Computed values

[BEEF-vdW] Zn3STe2 [Imm2]: theoretical band gap = 1.05 eV